Computed values

optB88-vdW run on titanium niobium aluminum carbide Ti3Nb3Al2C4 (P-3m1, no. 164) finished: near-Fermi-level density of states (DOS, window half-width ≈ 0.4 eV) = 0.326 states/eV per atom
SevenNet-0 (machine-learned potential) run on lanthanum gallium aluminum germanide La2GaAl2Ge (P-6m2, no. 187), (0001) biaxial strain, ε = +1% finished: atomic volume = 24.4 Å3/atom
PBEsol run on In5N4P (R3m), at 5 GPa (remark: without LO-TO splitting) finished: highest optical phonon frequency at Γ = 582 1/cm
mBJ run on strontium tin selenide SrSnSe2 (Cm, no. 8) finished: electron effective mass = 0.24 m_0